crystal  space group  system  method  remark  defect formation energy [eV]
Zn₄Cd₂S₃Te₃  No. 156  V_S× (next to 4 Zn), 48-atom supercell, referenced to the pure elements  HSE06  doubtful: it includes the strain energy of another functional's geometry  3.4
Zr₅C₄N  No. 71  V_C× (site 2 of 2), 30-atom supercell, referenced to the pure elements  optB86b-vdW  doubtful: it includes the strain energy of another functional's geometry  1.4
W₃TaS₅Te₃  No. 6  Ta_Te× (site 2 of 3), 24-atom supercell, referenced to the pure elements  PET-OMat-S (machine-learned potential)  doubtful: it includes the strain energy of another functional's geometry  3.1
Cu11Sb3  Pm  neutral Sb vacancy (site 2 of 3), 28-atom cell, Cu-rich  r²SCAN  -  1.8
Al₆CoGe₂  No. 157  V_Ge×, 27-atom supercell, referenced to the pure elements  r²SCAN  doubtful  1.4
Sr2TlSbO6  R-3  neutral H interstitial, 30-atom cell, from the pure elements  r²SCAN  -  0.2
Rh₂Ru  No. 164  V_Ru×, in the ruthenium-rich limit, using a cell of 27 atoms  PBEsol  -  2.3
Al₄CuPt  No. 12  Pt_Al× (next to 1 Cu and 3 Pt), 36-atom supercell, referenced to the pure elements  revTPSS  doubtful: it includes the strain energy of another functional's geometry  0.8
HfTiCr4  F-43m  neutral Hf-on-Cr antisite, 24-atom cell, from the pure elements  r²SCAN  -  1.5
Zn₂SnCdO₄  No. 6  Cd_Zn× (site 2 of 2), 32-atom supercell, referenced to the pure elements  HSE06+D3(BJ)  doubtful: it includes the strain energy of another functional's geometry  1.1
ZnHgSTe  No. 24  Sᵢ×, 32-atom supercell, referenced to the pure elements  r2SCAN+SOC  doubtful: it includes the strain energy of another functional's geometry  1.0
In3GaSb4  P-4m2  neutral In vacancy (site 1 of 2), 32-atom cell, from the pure elements  PBEsol  doubtful  1.9
SnCdKCs  No. 38  Kᵢ×, 32-atom supercell, referenced to the pure elements  SCAN+rVV10  doubtful: it includes the strain energy of another functional's geometry  0.6
Ni₂ZnSe₄  No. 141  V_Zn×, 28-atom supercell, referenced to the pure elements  r²SCAN  -  1.1
InGa2AlAs4  C2/m  neutral Cu interstitial, 32-atom cell, from the pure elements  r²SCAN  -  -0.2
Sn₂Zr₄CN  No. 164  V_Zr× (next to 3 N), 32-atom supercell, referenced to the pure elements  HSE06  doubtful: it includes the strain energy of another functional's geometry  2.7
VK₂Br₆  No. 225  v_V×, 36-atom supercell, referenced to the pure elements  mBEEF  doubtful: it includes the strain energy of another functional's geometry  7.0
Sn3Ge3Si4  Cm  neutral Ge vacancy (next to 1 Ge and 3 Si), 30-atom cell, from the pure elements  r²SCAN  doubtful: a label or description may not fit the structure that was computed  2.2
NiAu7  Fm-3m  neutral Ni vacancy, 32-atom cell, Ni-rich  r²SCAN  -  0.0
Hf2IrAl8  P4/mmm  neutral Al-on-Hf antisite, 33-atom cell, from the pure elements  LDA  doubtful: it includes the strain energy of another functional's geometry  2.0
SnZnSi₂O₇  No. 15  Snᵢ×, 44-atom supercell, referenced to the pure elements  r²SCAN  -  4.9
Ga₃Cr  No. 136  V_Cr×, in the gallium-rich limit, using a cell of 32 atoms  SevenNet-0 (machine-learned potential)  -  0.4
CdInGaSe2Te2  C2  neutral Ga-on-In antisite, 35-atom cell, from the pure elements  r²SCAN  -  0.1
TaSrNO₂  No. 6  V_O× (site 2 of 6), 30-atom supercell, referenced to the pure elements  HSE06  doubtful: it includes the strain energy of another functional's geometry  6.2